Simulation summary

Q: What does GGA-PBEsol give for cubic RuGe(1 1 0) surface in Pm-3m, No. 221 (12.7 Å thick)?
A: The vacuum work function is 4.95 eV.

Q: What does GGA-PBE give for monoclinic Al5Co2Rh3 in C2/m, No. 12?
A: The closest atom–atom distance is 2.497 Å.

Q: What does revPBE give for rhombohedral NbTaLiNaO6 in R3, No. 146?
A: The E_form is -2.54 eV/atom.

Q: What does GGA-PBE give for tetragonal Al2GaSbAs2(1 0 0) surface in I-4m2, No. 119 (4.2 Å thick)?
A: The specific surface energy is 0.48 J/m2.

Q: What does GGA-PBEsol give for rhombohedral GaInO3(0001) surface in R-3, No. 148 (9.4 Å thick)?
A: The average nearest-neighbor distance ⟨d_NN⟩ is 1.984 Å, the distance between the top and bottom atomic planes of the slab is 7.193 Å and the closest atom–atom distance is 1.908 Å.

Task: estimate the PET-MAD-S 1.6 (machine-learned potential) result for Bi_Mo in hexagonal MoMg2N2Cl in P-6m2, No. 187 (1 out of 4).
Answer: substitution energy 3.75 eV

Task: estimate the PET-OMat-S (machine-learned potential) result for trigonal Mn2P2As3Cl3 in P31m, No. 157 (remark: doubtful: it includes the strain energy of another functional's geometry).
Answer: E_form -0.34 eV/atom

Q: What does r2SCAN+rVV10 give for V_B[0] in tetragonal Zn2Mg6BN in P4/mmm, No. 123 (calculated in a cell of 40 atoms)?
A: The D(E) averaged from about 0.4 eV below to about 0.4 eV above E_F is 0.322 states/eV per atom.

Task: estimate the GGA-PBEsol result for tetragonal MoZrTe8(1 0 0) surface in P422, No. 89 (12.9 Å thick).
Answer: D(E) averaged from about 0.2 eV below to about 0.2 eV above E_F 0.648 states/eV per atom

Q: What does GGA-PBE give for the (110) surface of LuScP2 in P4/mmm (10.9 Å film)?
A: The average nearest-neighbor distance ⟨d_NN⟩ is 2.664 Å, the distance between the top and bottom atomic planes of the slab is 8.411 Å and the closest atom–atom distance is 2.582 Å.

Q: What does GGA-PBEsol give for a neutral Ru vacancy in FeSi-type RuSi in P213 (32-atom cell)?
A: The mean outward displacement of first-shell atoms from the defect site is -0.065 Å and the maximum host-atom displacement Δr_max is 0.166 Å.

Task: estimate the rev-vdW-DF2 result for orthorhombic ordered Sn0.5Ge0.5Se in Pmc2_1, No. 26.
Answer: cell volume per atom 25.4 Å³/atom

Task: estimate the PBE0 result for V_Cs[0] in rock salt cesium fluoride (calculated in a cell of 32 atoms).
Answer: calculated gap between the highest occupied and lowest unoccupied levels 0.000 eV, total spin magnetic moment of the cell 1 μB and maximum site-projected spin moment 0.117 μB

Q: What does HSE06 give for orthorhombic ordered Sc0.5Ga0.5N(0 1 0) surface in Pmmn, No. 59 (9.0 Å thick)?
A: The EA is 1.93 eV.

Task: estimate the GGA-PBE result for the (11-20) surface of Hg5Se2Te3 in R3m (9.2 Å film).
Answer: EA 4.46 eV

Task: estimate the LDA result for monoclinic AlIn6(1 0 0) surface in C2/m, No. 12 (17.5 Å thick).
Answer: D(E) averaged from about 0.2 eV below to about 0.2 eV above E_F 0.491 states/eV per atom

Q: What does PET-OMat-S (machine-learned potential) give for a neutral Tl vacancy in rock-salt TlCl in Fm-3m (32-atom cell, Tl-rich)?
A: The E_form is 1.71 eV.

Q: What does r2SCAN+rVV10 give for V_W[0] in C15 W2Hf in Fd-3m, No. 227 (calculated in a cell of 24 atoms)?
A: The D(E) averaged from about 0.4 eV below to about 0.4 eV above E_F is 0.637 states/eV per atom.

Task: estimate the r²SCAN result for tetragonal Si5C in I-4m2, No. 119.
Answer: D(E) averaged from about 0.2 eV below to about 0.2 eV above E_F 0.033 states/eV per atom

Task: estimate the HSE06@PBE result for a nanosheet of monoclinic SnHf2S6 in C2/m, No. 12 (2 layers thick).
Answer: calculated band gap E_g 1.86 eV

Q: What does RPBE give for tetragonal InSc2YN4(1 0 0) surface in I4/mmm, No. 139 (7.0 Å thick)?
A: The ionization energy is 3.34 eV.

Experimentally, TiO2 (I41/amd) has a hole mass of 0.8 m_e (anatase, 298 K).
Task: estimate the PW91 result for anatase titania (remark: doubtful).
Answer: direction-averaged hole mass m_h (harmonic mean) 1.467 m_e

Q: What does LDA give for a nanosheet of trigonal Ge2PbC3 in P3m1, No. 156 (2 layers thick)?
A: The D(E) averaged from about 0.2 eV below to about 0.2 eV above E_F is 0.176 states/eV per atom.

Q: What does r²SCAN give for P_In[0] in trigonal GaInPSb in P3m1, No. 156 (36-atom supercell, -2.4% in-plane biaxial strain, (0001)-oriented in the ordered crystal's frame, pure-element reservoirs) (remark: doubtful: it includes the strain energy of another functional's geometry)?
A: The E_form is 2.52 eV.

When ZrO2 (phase not stated) is measured, the formation enthalpy is -1100 kJ/mol (293 K).
Task: estimate the r²SCAN result for polar orthorhombic zirconium dioxide (remark: doubtful: it includes the strain energy of another functional's geometry).
Answer: E_form -3.78 eV/atom

Q: What does PBE+D3(BJ) give for Te substituting for S in MoSSe in P-6m2 (1 in 8)?
A: The lattice constant a is 3.230 Å, the c-axis length is 12.61 Å, the average nearest-neighbor distance at the 3-coordinate dopant site is 2.702 Å and the relative variation of the volume per atom is 2.921 %.

Task: estimate the GGA-PBEsol result for hexagonal MoHfN2(11-20) surface in P-6m2, No. 187 (7.3 Å thick).
Answer: vacuum work function 4.09 eV

Q: What does AM05 give for tetragonal Hf3C2N(0 0 1) surface in I4/mmm, No. 139 (13.7 Å thick)?
A: The specific surface energy is 2.04 J/m2.

Task: estimate the GGA-PBEsol result for a (0 0 1) slab of tetragonal lithium hexafluorotitanate (Li2TiF6) in P4_2/mnm, No. 136 (17.8 Å thick).
Answer: average nearest-neighbor distance ⟨d_NN⟩ 1.891 Å, distance between the top and bottom atomic planes of the slab 16.06 Å and closest atom–atom distance 1.854 Å

Q: What does GGA-PBEsol give for rhombohedral Cd3Na2Se3S in R3m, No. 160?
A: The E_form is -0.68 eV/atom.

When bulk V2O5 (orthorhombic, Pmmn) is measured, the optical gap is 2.2 eV (single crystal, optical absorption edge).
Task: estimate the LDA result for a (0 1 0) slab of orthorhombic vanadium(V) oxide (V2O5) in Pmmn, No. 59 (17.4 Å thick).
Answer: calculated band gap E_g 0.50 eV

Task: estimate the MS2 result for a sheet of Hf2VSe6.
Answer: D(E) averaged from about 0.4 eV below to about 0.4 eV above E_F 0.279 states/eV per atom, spin polarization around the Fermi energy 63.76 % and maximum site-projected spin moment 1.386 μB